Computed values

Nb$_{3}$Ni$_{2}$ (space group I4/mmm) by DFT-r2SCAN -> ρ 8.71 g/cc, energy relative to the most stable decomposition products 105 meV/atom, crystal binding energy relative to isolated atoms 5.81 eV/atom, DOS at the Fermi level 0.85 per eV per atom
(131)-oriented GdNiGa$_{2}$ surface (space group Cmmm) by RPBE -> DFT-RPBE adsorption energy E$_{ads}$ of N -0.69 eV
Li$_{3}$La$_{2}$(BO$_{3}$)$_{3}$ (space group P2$_{1}$/c), $\mathrm{H_{i}}$ by derived from HSE06, and from the study of a defect (r²SCAN, against HSE06's band edges) -> H⁺ formation energy at the hydrogen donor level 2.00 eV
r-boron monosulfide by DFT-HSE06 -> computed min. direct gap 4.27 eV
Sc3InS6 (space group C2/c) by G0W0 from r²SCAN (with r²SCAN's spin-orbit coupling added) -> computed G0W0+SOC direct band gap 2.70 eV, lowest direct bandgap relative to the fundamental bandgap (one-shot GW with spin-orbit interaction) 0.12 eV
Hf9W4Co (space group P63/mmc), (0001) surface, no spin by DFT-r2SCAN -> vacuum work function 3.16 eV
Cu$_{2}$GeTeS$_{2}$ (space group Imm2), $\mathrm{W_{Cu}}$ by r²SCAN, against HSE06's band edges -> donor ionisation energy (E$_{C}$ − E$_{D}$) 0.44 eV, acceptor energy level E$_{A}$ measured from the top of the valence band 0.56 eV, trap depth of the deepest defect level, relative to the nearest band edge 0.44 eV, defect PL peak position 0.00 eV, classical capture barrier 0.00 eV
Ba5In4Bi5 (space group P4nc) by DFT-r2SCAN (remark: with most of the surface rearranged) -> elongation of the equilibrium crystal shape 1, flatness of the equilibrium crystal shape 1.149, average surface energy γ$_{avg}$ of the Wulff particle 0.47 J m⁻², 5 nm particle formation energy -0.709 eV/atom, Wulff crystal sphericity 0.97
ZnAlPS (space group Pmn2$_{1}$) by r²SCAN+rVV10 -> cell volume per atom 19.9 A^3/atom
In$_{3}$BiSe (space group P2$_{1}$/m) by r²SCAN+rVV10 -> incompressibility 28 GPa
zinc-blende beryllium sulfide by DFT-r2SCAN -> formation enthalpy -1.23 eV/atom; vs measured: formation enthalpy = -56 kcal/mol, or -1.21 eV/atom (zincblende, 298.15 K, solution calorimetry)
BaPd$_{2}$PbAs (space group P4/nmm) by DFT-r2SCAN -> cell volume per atom 23.3 A^3/atom
Sr$_{3}$Hf$_{2}$O$_{7}$ (space group Ccce) by an optimally tuned hybrid with spin-orbit coupling -> computed E$_{g}$ 6.53 eV
(0001)-oriented Zn$_{4}$Al surface (space group R$\bar{3}$m) by RPBE (remark: relaxed again to a volume 9% larger than its try's) -> DFT-RPBE adsorption energy E$_{ads}$ of O 0.49 eV, CO adsorption energy (RPBE) -0.02 eV, RPBE-calculated ΔE$_{ads}$(O) − ΔE$_{ads}$(CO) 0.50 eV
Ca2Pt2Zn (space group Immm) by DFT-r2SCAN -> formation enthalpy -0.95 eV/atom
(001)-oriented Cs$_{3}$(SeH)Se surface (space group P2$_{1}$/c) by r²SCAN+rVV10 -> surface energy γ 0.26 J m⁻²
PbZn16Ti7O32 (space group C2/m), (22-1) surface by DFT-r2SCAN -> surface energy γ 1.01 J m⁻²
Ta4Nb2C5 (space group C2/m), interstitial N by DFT-r2SCAN -> binding energy of a single interstitial N atom 1.12 eV, relaxation volume Ω$_{rel}$ of an interstitial nitrogen atom 0.8 Å³, ΔM$_{tot}$ of the cell on adding one N atom 0.00 Bohr magnetons
(041)-oriented Hf$_{2}$CuGe$_{4}$ surface (space group Cmcm) by DFT-r2SCAN -> vacuum work function 4.85 eV
(111)-oriented Mg$_{3}$Ga$_{2}$Ge$_{3}$ surface (space group Pnma) by DFT-r2SCAN -> vacuum work function 3.73 eV
(110)-oriented CaNiAs surface (space group I4$_{1}$md), spin-restricted by DFT-r2SCAN -> surface energy γ 1.07 J m⁻²
Y$_{2}$PtSe (space group R$\bar{3}$m) by optB86b-vdW -> formation enthalpy -1.52 eV/atom
ZnGaAlO4 (space group Imma) by DFT-r2SCAN -> ρ 5.44 g/cc, energy relative to the most stable decomposition products 8 meV/atom, crystal binding energy relative to isolated atoms 5.20 eV/atom
(100)-oriented AuZnCuSiSe2S2 surface (space group P21) by DFT-r2SCAN (remark: on (100), next to Au) -> r²SCAN barrier height E$_{b}$ for dissociative chemisorption of gaseous H$_{2}$ 0.538 eV, r2SCAN energy of H$_{2}$ fragments coadsorbed on neighboring sites 0.23 eV, TS energy for H$_{2}$ bond scission calculated with the r2SCAN meta-GGA 0.54 eV